First-principles data

With r2SCAN+rVV10, we obtain for GaTeCl (Pnnm) a largest principal effective mass of holes of 2.70 mₑ, a splitting between the top two valence bands at the VBM of 0.17 eV, a closest approach in energy of the next band to the lowest conduction band in the vicinity of the CBM of 0.00 eV, a minimum VB1–VB2 splitting over states near the VBM of 0.00 eV, an energy separation between the CBM and the opposite-spin conduction band edge of 0.00 eV and an absolute VBM offset between spin channels of 0.00 eV. With r2SCAN+rVV10, we obtain for Cu3NbTe2S2 (Cmm2) a formation energy of -0.51 eV atom⁻¹.